Calculated properties

## SrNi2Al3 [Cmcm, orthorhombic]
r2SCAN results
B_0: 91 GPa

## Cs2K4Fe2O5 [C2/m]
r2SCAN+U results
mean Bader effective charge Q_B of Cs: 0.76 e
mean Bader effective charge Q_B of K: 0.80 e
mean Bader effective charge Q_B of Fe: 1.13 e
mean Bader effective charge Q_B of O: -1.40 e

## Ca2CuIn6Sn2 [P4/mmm, tetragonal]
r2SCAN results
mean Bader effective charge Q_B of Ca: 1.32 e
mean Bader effective charge Q_B of Cu: -0.38 e
mean Bader effective charge Q_B of In: -0.14 e
mean Bader effective charge Q_B of Sn: -0.70 e

## Y5IrS4 [I4/mmm, tetragonal]
r2SCAN results
interband imaginary permittivity ε″ at 3 eV: 6.3
interband imaginary permittivity ε″ at 5 eV: 5.9

## K3TlBr6 [P2_1/c, monoclinic]
r2SCAN+rVV10 results
VBM-referenced center of mass of the occupied Br 4p partial DOS: -0.79 eV

## Zr2TiPt9 [P4/mmm, tetragonal]
r2SCAN results
B_0: 247 GPa

## C32H16CuF12N8Sb2 [P-1, triclinic]
r2SCAN+rVV10 results
mean Bader effective charge Q_B of Cu: 1.19 e
mean Bader effective charge Q_B of Sb: 3.39 e
mean Bader effective charge Q_B of C: 0.28 e
mean Bader effective charge Q_B of N: -1.27 e
mean Bader effective charge Q_B of H: 0.12 e
mean Bader effective charge Q_B of F: -0.73 e

## LiTiVSe4 [Cm]
r2SCAN results
N(E_F): 0.088 per eV per atom

## La3IrBiO [P2_1/m, monoclinic]
r2SCAN+rVV10 results
average Bader volume of La: 24.9 Å³
average Bader volume of Ir: 35.5 Å³
average Bader volume of Bi: 51.7 Å³
average Bader volume of O: 13.8 Å³

## SrIr2Al3 [Cmcm]
r2SCAN results
elastic modulus c11: 125 GPa
elastic modulus c12: 93.8 GPa
elastic modulus c13: 48.5 GPa
elastic modulus c22: 182 GPa
elastic modulus c23: 86.4 GPa
elastic modulus c33: 291 GPa

## Rb4CuGe2O7 [P-1, triclinic]
r2SCAN results
net magnetic moment μ: 0.00 Bohr magnetons per atom

## C20H16Cl6N4O4 [P-1, triclinic]
r2SCAN+rVV10 results
electron DOS effective mass: 4.5 m_0
CB effective density of states at 300 K: 2.4e+20 cm^-3
splitting between the lowest and second-lowest conduction bands: 0.75 eV
m_h: 7.7 m_0
m_dh*: 7.1 m_0
valence band effective density of states N_v at 300 K: 4.7e+20 cm^-3

## Ruddlesden–Popper Li2SrNb2O7 [I4/mmm, tetragonal]
r2SCAN results
Nb 4d electron count per atom (filled states): 2.5
VBM-referenced center of mass of the occupied Nb 4d partial DOS: -3.82 eV
O 2p electron count per atom (filled states): 5.0
VBM-referenced center of mass of the occupied O 2p partial DOS: -2.26 eV

## Sr3Pd [Cmcm, orthorhombic]
r2SCAN+rVV10 results
ρ × λ (worst axis): 75.1 ×10⁻¹⁶ Ω m²

## Bi3AlO6 [Cmc2_1, orthorhombic]
r2SCAN shifted to the HSE06 gap with spin–orbit coupling results
direct optical absorption onset E_onset at 1 μm⁻¹: 3.29 eV
computed optical absorption onset relative to E_g: 0.12 eV
direct optical absorption onset E_onset at 10 μm⁻¹: 3.49 eV
α_dir(589 nm): 0.00 per μm
ideal solar cell efficiency η (thickness L = 0.5 μm, direct absorption): 2.2 %

## Rb6HBr3F2 [C2/m]
r2SCAN+rVV10 results
distance to the convex hull: 46 meV/atom
atomisation energy per atom: 3.09 eV/atom
mass density: 3.58 g/cm³